CCSD(T)//ωB97X-D3(BJ) predicts that gaseous CHF2O (name: difluoromethoxy radical) has an adiabatic electron affinity (AEA) of 3.73 eV.